When Ni3CoSi8 [C2/m] (+1.5% (010) biaxial strain, out-of-plane dimension fixed) is calculated with DFT (PBE), the density of electronic states g(E) within roughly 0.4 eV on either side of the Fermi level is 0.238 states/eV per atom, the strain energy is 6.303 meV atom⁻¹ and the average of the two in-plane principal stresses (tension taken as positive) is 4.901 GPa. When HgGeMgO3 [Pmm2] (P = 12 GPa) is calculated with DFT (PBEsol) (remark: doubtful), the density of electronic states g(E) within roughly 0.4 eV on either side of the Fermi level is 0.063 states/eV per atom. We ran optB88-vdW on W3NbS7Se [P3m1] (+1.6% uniaxial deformation along [11-20]) and found that its density of electronic states g(E) within roughly 0.4 eV on either side of the Fermi level is 0.204 states/eV per atom. When TaNbSi2C4 [P3m1] (P3m1 order with 10% unlike pairs) is calculated with DFT-LDA, the density of electronic states g(E) within roughly 0.4 eV on either side of the Fermi level is 0.291 states/eV per atom. When VW3Ta2C6 [Cm] is calculated with DFT (PBEsol), the density of electronic states g(E) within roughly 0.4 eV on either side of the Fermi level is 0.535 states/eV per atom. When WMo5N6 [C2/m] is calculated with DFT (PBE), the density of electronic states g(E) within roughly 0.4 eV on either side of the Fermi level is 0.456 states/eV per atom. We ran DFT-LDA on NbTa2ReS8 [P3m1] and found that its density of electronic states g(E) within roughly 0.4 eV on either side of the Fermi level is 0.623 states/eV per atom. We ran DFT (PBEsol) on PdFe2Ru [P4/mmm] (P = 6 GPa) (remark: doubtful) and found that its density of electronic states g(E) within roughly 0.4 eV on either side of the Fermi level is 1.246 states/eV per atom and its highest spin moment of any atom is 2.737 μ_B.